crystal & symmetry & method & result \\
\hline
La3Ru2In3 & C2/m & r2SCAN meta-GGA & 5s orbital population per In atom (occupied states) 1.2; barycentre of the filled part of the In 5s band referenced to the Fermi energy -5.53 eV; 5p orbital population per In atom (occupied states) 2.0; barycentre of the filled part of the In 5p band referenced to the Fermi energy -1.91 eV \\
MnAlO(PO4) & P21/c & r²SCAN+U & 2p orbital population per O atom (occupied states) 5.2; centre of gravity of the occupied O 2p states with respect to the top of the valence band -4.20 eV \\
monoclinic thorium iron phosphide Th$_5$Fe$_{19}$P$_{12}$ & #12 & r2SCAN meta-GGA & 3p orbital population per P atom (occupied states) 3.8; barycentre of the filled part of the P 3p band referenced to the Fermi energy -4.84 eV \\
HoCd2 & P6/mmm & r2SCAN meta-GGA & 5d orbital population per Ho atom (occupied states) 2.6; barycentre of the filled part of the Ho 5d band referenced to the Fermi energy -1.77 eV; 4d orbital population per Cd atom (occupied states) 9.9; barycentre of the filled part of the Cd 4d band referenced to the Fermi energy -9.07 eV \\
monoclinic Ba1 Fe2 Ir1 O8 & #12 & r²SCAN+U & 2p orbital population per O atom (occupied states) 4.9; barycentre of the filled part of the O 2p band referenced to the Fermi energy -3.79 eV \\
tetragonal Li$_{15}$MgCd$_4$ intermetallic & #123 & r2SCAN meta-GGA & 4d orbital population per Cd atom (occupied states) 10; barycentre of the filled part of the Cd 4d band referenced to the Fermi energy -8.97 eV \\
tetragonal TiIrPt$_2$ intermetallic & #123 & r2SCAN meta-GGA & 3d orbital population per Ti atom (occupied states) 2.8; barycentre of the filled part of the Ti 3d band referenced to the Fermi energy -3.14 eV; 5d orbital population per Ir atom (occupied states) 8.0; barycentre of the filled part of the Ir 5d band referenced to the Fermi energy -3.25 eV; 5d orbital population per Pt atom (occupied states) 8.9; barycentre of the filled part of the Pt 5d band referenced to the Fermi energy -4.26 eV \\
tetragonal lanthanum indium telluride La$_5$InTe$_8$ & #82 & r²SCAN+rVV10 & 5s orbital population per Te atom (occupied states) 1.7; centre of gravity of the occupied Te 5s states with respect to the top of the valence band -10.88 eV; 5p orbital population per Te atom (occupied states) 4.4; centre of gravity of the occupied Te 5p states with respect to the top of the valence band -2.51 eV \\
orthorhombic Pd1 Se4 Te2 & #65 & r²SCAN+rVV10 & 4p orbital population per Se atom (occupied states) 4.3; barycentre of the filled part of the Se 4p band referenced to the Fermi energy -3.63 eV \\
orthorhombic ytterbium yttrium sulfide YbYS$_3$ & #63 & r2SCAN meta-GGA & 5d orbital population per Yb atom (occupied states) 2.0; 4f orbital population per Yb atom (occupied states) 13.3; centre of gravity of the occupied Yb 4f states with respect to the top of the valence band -1.48 eV; 4d orbital population per Y atom (occupied states) 1.7; 3p orbital population per S atom (occupied states) 4.7; centre of gravity of the occupied S 3p states with respect to the top of the valence band -2.02 eV \\
Ag5Zn2Al & Pbam & r2SCAN meta-GGA & 4d orbital population per Ag atom (occupied states) 9.8; barycentre of the filled part of the Ag 4d band referenced to the Fermi energy -5.38 eV; 3d orbital population per Zn atom (occupied states) 10; barycentre of the filled part of the Zn 3d band referenced to the Fermi energy -7.83 eV; 3p orbital population per Al atom (occupied states) 3.0; barycentre of the filled part of the Al 3p band referenced to the Fermi energy -3.64 eV \\
orthorhombic Ca$_2$Ir$_3$In$_5$ intermetallic & #36 & r2SCAN meta-GGA & 5d orbital population per Ir atom (occupied states) 8.3; barycentre of the filled part of the Ir 5d band referenced to the Fermi energy -2.14 eV; 5s orbital population per In atom (occupied states) 1.2; barycentre of the filled part of the In 5s band referenced to the Fermi energy -5.79 eV; 5p orbital population per In atom (occupied states) 2.1; barycentre of the filled part of the In 5p band referenced to the Fermi energy -3.16 eV \\
Y2Ir3PdSi4 & P-4m2 & r2SCAN meta-GGA & 4d orbital population per Y atom (occupied states) 2.1; barycentre of the filled part of the Y 4d band referenced to the Fermi energy -2.91 eV; 5d orbital population per Ir atom (occupied states) 8.1; barycentre of the filled part of the Ir 5d band referenced to the Fermi energy -3.49 eV; 4d orbital population per Pd atom (occupied states) 9.2; barycentre of the filled part of the Pd 4d band referenced to the Fermi energy -4.33 eV \\
tetragonal Br2 Cr1 F1 Tl1 & #123 & r²SCAN+U+rVV10 & 4p orbital population per Br atom (occupied states) 5.4; barycentre of the filled part of the Br 4p band referenced to the Fermi energy -4.01 eV; 2p orbital population per F atom (occupied states) 5.7; barycentre of the filled part of the F 2p band referenced to the Fermi energy -6.69 eV \\
BaIn2Se2S2 & Cccm & r²SCAN+rVV10 & 5p orbital population per Ba atom (occupied states) 6.0; centre of gravity of the occupied Ba 5p states with respect to the top of the valence band -11.88 eV; 5s orbital population per In atom (occupied states) 1.0; centre of gravity of the occupied In 5s states with respect to the top of the valence band -5.51 eV; 5p orbital population per In atom (occupied states) 1.6; 4p orbital population per Se atom (occupied states) 4.8 \\
monoclinic lithium silver indium fluoride LiAgInF$_5$ & #15 & r2SCAN meta-GGA & 2p orbital population per F atom (occupied states) 5.6; centre of gravity of the occupied F 2p states with respect to the top of the valence band -3.64 eV \\